Computed values

Calculations on intermetallic Au2ZrGa in I4/mmm with r2SCAN yield an occupation n_4p per Ga atom of 2.5 and a centre of gravity of the occupied Ga 4p states with respect to the Fermi energy of -3.55 eV.
With r2SCAN+rVV10, we obtain for Rb2Mg3GeAs4 in C222 an occupation n_4p per Rb atom of 6.0, a barycentre of the filled part of the Rb 4p band referenced to the valence band edge Ev of -11.43 eV, an occupation n_4s per Ge atom of 1.3, a barycentre of the filled part of the Ge 4s band referenced to the valence band edge Ev of -9.07 eV, an occupation n_4p per Ge atom of 2.6 and an occupation n_4s per As atom of 1.8.
Calculations on TiPt5As (titanium platinum arsenide) in P4/mmm with r2SCAN yield an occupation n_4p per As atom of 3.5 and a centre of gravity of the occupied As 4p states with respect to the Fermi energy of -5.84 eV.
With r2SCAN+rVV10, we obtain for CsMgCl3 in P63/mmc an occupation n_5p per Cs atom of 6.0, a barycentre of the filled part of the Cs 5p band referenced to the valence band edge Ev of -5.84 eV, an occupation n_3p per Cl atom of 5.8 and a barycentre of the filled part of the Cl 3p band referenced to the valence band edge Ev of -1.25 eV.